Calculated properties

## bare Mo(110), reaction MoO2Cl2 → MoO2Cl* + Cl* at a full inhibitor layer of hexamethyldisilazane (bound by SiMe3(NHSiMe3) → SiC3H10N* + SiC3H9*; 1.3 per nm²), 1.54 nm² cell
r2SCAN+rVV10 results
remark: an unconfirmed saddle; the inhibitors move aside, over an unknown barrier
atoms-in-molecules (AIM) charge of the reacting Cl atom at the transition state: -0.62 e

## the reactant complex of the gas-phase reaction Hf(CH3O)3Cp + SiH(NH2)3 → HfH(CH3O)2Cp + Si(NH2)3(OCH3), singlet; second reactant: a molecular model of a hydride on nitride; surface modeled: silicon nitride
ωB97X-D3(BJ) results
separation of the silicon and oxygen atoms between which the reaction forms a bond: 2.81 Å
bond order (Mayer) of the Si–O bond formed on going from reactants to products: 0.04

## clean copper (111) surface, reaction phenol → OPh* + H* (by O-H scission), A = 0.88 nm² per cell
optB88-vdW//r2SCAN+rVV10 results
remark: r2SCAN+rVV10 missed its lab check on barriers
ΔE‡ (from the adsorbed state): 1.02 eV
saddle-point energy relative to the isolated reactants: 0.27 eV

## alpha-Al<sub>2</sub>O<sub>3</sub> [R-3c, rhombohedral], F<sub>O</sub>
r2SCAN meta-GGA results
d<sub>NN</sub>(F–Al) at q = -1: 1.75 Å
off-center distance of the F dopant, charge state -1: 1.18 Å

## gaseous GeMe2Cl2⁻, doublet, anion of: dichlorodimethylgermane
ωB97X-D3(BJ) results
zero-point energy correction: 2.033 eV

## free pair of neutral manganese and iridium atoms, lowest potential curve found, separated-atom asymptote set to zero
scalar-relativistic PBE0 results
remark: not checked against measurements; lacks spin-orbit coupling, which matters here
E<sub>int</sub> at R = 1.6 Å: 4.624 eV
E<sub>int</sub> at R = 1.8 Å: 0.096 eV
E<sub>int</sub> at R = 2 Å: -1.525 eV

## fragmentation of adsorbed CH<sub>3</sub>NCH<sub>2</sub> into CH<sub>3</sub>N and CH<sub>2</sub> adspecies on Al-terminated Al<sub>3</sub>Ta(110)
rev-vdW-DF2 results
remark: this method missed its lab check
activation energy from the adsorbed reactant: 1.00 eV
saddle-point energy with respect to the gaseous reactant: -0.58 eV

## a single Ru adatom on W(110) with Ga in a quarter of its top layer
transition-state theory on PBEsol with r2SCAN+rVV10's prefactor results
remark: not checked against measurements; the added element's arrangement is assumed; the prefactor is assumed, and may be tenfold off
single-path rate of place exchange between adatom and surface atom at 25 °C: 0.0067 s⁻¹
single-path rate of place exchange between adatom and surface atom at 100 °C: 5.2 s⁻¹
single-path rate of place exchange between adatom and surface atom at 250 °C: 10000 s⁻¹
single-path rate of place exchange between adatom and surface atom at 400 °C: 680000 s⁻¹